| compound | symmetry | case | method | calculated smallest direct gap [eV] |
|---|---|---|---|---|
| Ga$_2$AlP$_3$ | I-4m2, #119 | +2% biaxial strain in the (001) plane | DD-r2SCANH | 2.257 |